DFT results

Formula; Symmetry; Case; Functional; Remark; Formation energy [eV]
Pt₂Ca₃Ge₃; P2₁/m, monoclinic; neutral native Pt interstitial, 32-atom cell, from the pure elements; DFT-PBEsol; -; 0.45
GaRbF₃; P1, triclinic; neutral interstitial Cu atom, 30-atom cell, from the pure elements; DFT-HSE06; doubtful: two programs disagree under PBEsol; 2.60